Within DFT-PBEsol, the (11-20) surface of LaY4Se5 (R-3m) (6.1 Å film) is found to have a surface energy of 0.98 J/m2. the Zr4GeC2S (11-20) surface (P-6m2, no. 187) (thickness t = 6.7 Å) was studied in WC (remark: doubtful: it includes the strain energy of another functional's geometry), where its surface energy equals 2.38 J/m2. the BaNiSi (001) surface (Cmce, no. 64) (thickness t = 11.3 Å) was studied in DFT-PBEsol, where its surface energy equals 1.26 J/m2. Within DFT-PBEsol, the (10-10) surface of BaPt2In (P63/mmc) (12.0 Å film) is found to have a surface energy of 1.29 J/m2.